Calculated properties

compound  symmetry  method  magnetic moment per atom [μB/atom]
type-I clathrate Ba4Au3Ge20  -  r2SCAN+rVV10  0.00
Li3Nb2VO6  Cmcm, orthorhombic  DFT-r2SCAN  0.00
Cd2Al4S7  Fmm2  r2SCAN+rVV10  0.00
MgPd3S4  I4/mmm, tetragonal  DFT-r2SCAN  0.00